| Formula | Space group | Functional | Result |
|---|---|---|---|
| Zn2(NH2)F3 | Cmcm | HSE06 | calculated direct gap E_g^dir 5.13 eV |
| AgScSi2O6 | C2/c | HSE06 | calculated direct gap E_g^dir 4.82 eV; bandgap calculated with spin–orbit coupling (SOC) 4.68 eV; crystallographic density D_x 4.30 g cm⁻³; energy relative to competing phases 12 meV per atom |
| brannerite-type MgV2O6 | C2/m | HSE06 | calculated direct gap E_g^dir 4.17 eV |
| mercury titanate | R3c | HSE06 | calculated direct gap E_g^dir 2.82 eV; bandgap calculated with spin–orbit coupling (SOC) 2.76 eV |